Calculations on BaGaF6 (R-3m) with r2SCAN yield a mean Bader basin volume (Ba) of 22.6 Å³, a mean Bader basin volume (Ga) of 6.4 Å³ and a mean Bader basin volume (F) of 14.0 Å³.
With HSE06, we obtain for NaBaMnCl6 (C2) a sizes of the largest moments within atomic spheres (Mn) of 3.75 μB.